Computed values

Calculations on an In atom (neighbours O at 2.06, 2.15, 2.18, 2.19, 2.20 and 2.29 Å; nearest metal Ga at 3.00 Å; 3.15 Å from the defect) at interstitial H (charge +1; as a hydroxyl; nearest metals Ga at 2.5 Å, Ga at 2.6 Å, Ga at 2.8 Å, Ga at 2.9 Å and In at 3.1 Å) in amorphous In-Ga oxide (In:Ga = 1:2) with LAK ΔSCF on r2SCAN geometries (remark: not checked against measurements; a learned potential made the glass; includes a lasting rearrangement of the glass; without the cell's charged background, about 0.2 eV higher per unit of positive charge) yield a XPS chemical shift ΔE$_b$ of the In 3d level relative to its mean in the defect-free film of -0.18 eV.